First-principles data

r2SCAN meta-GGA run on C4 Ir1 Sc1 Y2 (space group Immm) finished: ΔH_f = -0.5 eV per atom
r2SCAN meta-GGA run on Au4Tl3 (space group R-3m) finished: ΔH_f = 0.0 eV per atom
r2SCAN meta-GGA run on ReIrB4 (space group P-6m2) finished: ΔH_f = -0.3 eV per atom
r2SCAN meta-GGA run on Ga2 Li1 Na1 S4 (space group I-4) finished: ΔH_f = -1.1 eV per atom